{"formula": "methylated amorphous SiO2 (a model of SiOCH), with 2.8 Si-CH3 and 1.4 OH per nm²", "case": "reaction BuPO3H2 → O2P(OH)Bu* + H* (by O-H scission, opening one of the surface's Si-O bonds; BuPO3H2 = butylphosphonic acid), 1.45 nm² cell", "xc": "rev-vdW-DF2//r2SCAN+rVV10", "remark": "r2SCAN+rVV10 missed its lab check on barriers; a lower path may exist; one patch of a glass that a learned potential made; the slab may have a lower form", "transition-state energy relative to the adsorbed state [eV]": 1.55, "apparent barrier (transition state vs. separated reactants) [eV]": 0.36}
{"formula": "rutile TiO₂(110) slab chlorinated to 2.6 terminal Cl and 2.6 bridging Cl per square nanometer", "case": "etch step *TiCl + HCl(g) → *TiCl-Cl + H (on 1 O) (HCl splitting its H-Cl bond), 1.15 nm² cell", "xc": "ωB97M-V//r2SCAN+rVV10", "remark": "not checked against measurements; a higher saddle may lie on the way; includes the strain of a crowded layer; sensitive to the slab's thickness; the saddle covers only a later part of the step", "intrinsic barrier from the adsorbed state [eV]": 0.09, "energy of the transition state relative to the isolated reactants [eV]": -0.48, "overall activation energy, taken as the largest climb from any state to a later one [eV]": 0.09}
{"formula": "addition reaction MoOCl₄ + H₂O → Mo(OH)₂Cl₄ in the gas phase", "xc": "PW6B95-D3(BJ)//ωB97X-D3(BJ)", "remark": "not checked against measurements", "enthalpy of reaction at 298 K [kJ mol⁻¹]": 52.9}
{"formula": "interstitial-type H defect near the boundary of non-crystalline Al₂O₃ on non-crystalline InGaZn₄O₇", "case": "1.5 Å into the amorphous Al2O3 from interface 2, bonded to 1 O at charge +1, bonded to 2 Al at charge -1", "xc": "TASK", "remark": "one site in one model; shallow levels aren't counted; its depth differs with its charge", "thermodynamically stable charge state for all Fermi levels in the gap of amorphous InGaZn₄O₇ [e]": 1}
{"formula": "an O vacancy near the interface of Al2O3 on Al0.25Ga0.75N(0001)", "case": "2.7 Å into the amorphous Al2O3 from interface 1, the Ga face, (0001), of Al0.25Ga0.75N against Al2O3, at a site bonded to 4 Al", "xc": "HSE", "remark": "one site in one model; includes a wider rearrangement of the stack; not converged with the cell's size; a lower structure may be missing; this method missed its lab check; includes rebonding", "configuration-coordinate difference ΔQ between the +2 and 0 charge states [amu^½ Å]": 17.8}
{"formula": "β-Si3N4", "sg": "P63/m", "case": "B on Si's site next to interstitial H, net spin 0 μB at charge 0 and 1 μB at charge -1, in a metastable form at charge -1", "xc": "r2SCAN + one-dimensional multiphonon theory with HSE06 coupling", "remark": "it has rearranged away from the named sites; one charge is never the lowest (negative U); one vibration describes it poorly; from an extrapolated curve; such values missed their lab check badly, and real capture can be far faster", "σn(T = 300 K) for direct multiphonon capture of an electron at a defect of charge 0 [cm²]": 2e-18}
{"formula": "the gas-phase reaction Si3H8 + HF → SiH(SiH3)2F + H2", "xc": "ωB97M-V//PBE0-D3(BJ)", "reaction enthalpy at 298 K [kJ mol⁻¹]": -96.2, "Gibbs free energy of reaction at 298 K and 1 bar [kJ mol⁻¹]": -91, "Gibbs free energy of reaction at 500 K and 1 bar [kJ mol⁻¹]": -89, "Gibbs free energy of reaction at 700 K and 1 bar [kJ mol⁻¹]": -86}
{"formula": "porous OSG low-k dielectric (SiCOH) with Si:CH3 = 3:2 (represented by Si₂₇C₁₈O₄₅H₅₄)", "case": "reaction Si-O + HF → Si-F + H-O of one molecule with one Si-O bond, lowest found in a search over such bonds", "xc": "r2SCAN on r2SCAN+rVV10 geometries", "remark": "barely checked against measurements; the glass is a bond-switching model; probably about 0.2 eV too low, to judge by coupled cluster on molecules", "relative TS energy ΔETS (w.r.t. the gas-phase reactant and guest-free glass) [eV]": 0.74}